Task: estimate the rev-vdW-DF2 result for the surface reaction Al(acac)I2(ads) → AlI₂(ads) + acac(ads) on Al₃Sc(111) with Al/Sc termination (acac: acetylacetonate) (remark: this method missed its lab check).
Answer: activation barrier from the adsorbed reactant 0.70 eV and energy of the transition state relative to the gas-phase reactant -1.63 eV

Task: estimate the RPBE on r2SCAN geometries result for a Cu(W) center in WC (P6̄m2, hexagonal) (Δμi ≤ 0 and vacancy E_f ≥ 0 as the only bounds on the rich limits, no limits from other compounds) (remark: not checked against measurements).
Answer: solution energy (W-rich, Cu from bulk Cu) 4.42 eV and solution energy (C-rich, Cu from bulk Cu) 4.01 eV

Q: What does r²SCAN give for CoSi₂ (Fm3̄m, cubic) (CaF2-type, [111] compression, all other stresses relaxed to zero) (remark: past the first instability in r2SCAN)?
A: The volume change (at 19.3% compressive strain) is -8.9 %, the volume change (at 19.7% compressive strain) is -8.9 %, the volume change (at 20% compressive strain) is -8.8 %, the volume change (at 20.5% compressive strain) is -8.8 %, the volume change (at 21% compressive strain) is -8.7 % and the volume change (at 22% compressive strain) is -6.9 %.

Task: estimate the r²SCAN result for an O atom (bonded to 2 In and 2 Zn; 3.36 Å from the defect) at an O vacancy (charge +2; the missing O was bonded to 1 In and 3 Zn; nearest metals Zn at 1.8 Å, Zn at 2.4 Å, Zn at 2.5 Å, Zn at 2.9 Å and In at 3.2 Å) in a-InGaZnO (In:Ga:Zn = 5:1:6) (remark: such values missed their lab check; a learned potential made the glass).
Answer: quadrupole coupling C_Q of ¹⁷O 1.91 MHz and field-gradient asymmetry η 0.81

Task: estimate the B3LYP-D4/C-PCM result for aqueous Si-H bond oxidation with AcOOH as the oxidant in the Si(GeH₃)(SiH₃)₂-H cluster used to model SiGe (single-step oxidation in 1 M etchant, 3 extra water molecules treated explicitly) (remark: this method missed its lab check; B3LYP-D4 and ωB97M-V disagree, so the saddle may be misplaced).
Answer: Gibbs energy rise at 25 °C (between the two points that set ωB97M-V's barrier) 103.0 kJ/mol

Task: estimate the r²SCAN result for a Ga atom (with a share of the trapped electrons; neighbours O at 1.89, 1.91 and 1.93 Å; nearest metal Ga at 2.37 Å; 3.17 Å from the defect) at interstitial H (charge -1; as a hydroxyl; nearest metals Ga at 2.4 Å, Ga at 2.7 Å, Ga at 2.8 Å, Ga at 2.9 Å and Ga at 3.1 Å) in amorphous Ga2O3 (remark: such values missed their lab check; a learned potential made the glass; metals trap two of the electrons, and in HSE06 such forms are almost never as stable as charge +1).
Answer: quadrupole coupling C_Q of ⁷¹Ga -27.6 MHz and field-gradient asymmetry η 0.32

Task: estimate the r2SCAN ΔSCF on r2SCAN+rVV10 geometries result for a C atom (bonded to 3 H and C; one of 2 alike) of intact adsorbed AlMe2(OiPr) on (0001) face of ruthenium with 25% of its hcp hollows filled by oxygen in a 2×2 superstructure (adsorbed at a surface density of 0.99 × 10¹⁴ per cm²) (remark: its lab check passed, but had no case like this).
Answer: core-level C 1s binding energy (from the Fermi level, calibrated to one measured line) 284.12 eV

Q: What does HSE06 give for a Liᵢ center in alpha-quartz SiO₂ (P3₂21, trigonal) (charge 0, spin 1/2, about C1 symmetry, nucleus: O with 2 Si at 1.60 to 1.76 Å and 1 Li at 1.82 Å, 1.76 Å from the atom with the most spin) (remark: this charge is never the stable one; its structure isn't quite that of the measured centre)?
A: The isotropic ¹⁷O hyperfine coupling a is -176 MHz, the axial ¹⁷O hyperfine coupling b (A∥ = a + 2b) is -14.1 MHz, the quadrupole coupling eQVzz/h of ¹⁷O is -4.50 MHz, the field-gradient asymmetry η is 0.54, the net spin on the atom (in its Voronoi cell) is 0.122 electrons and the net s spin on the atom (in its PAW sphere) is 0.018 electrons.